compound  system  functional  remark  closest bonding distance of adsorbate C to surface Ta [Å]
hexafluoroacetylacetone (enol) adsorbed on bare θ-TaN(0001), ending in Ta  coverage 1.12 per nm², intact  rev-vdW-DF2  the surface is metastable, as it has a lower form; at best metastable, as a reacted form is lower in r2SCAN+rVV10  2.17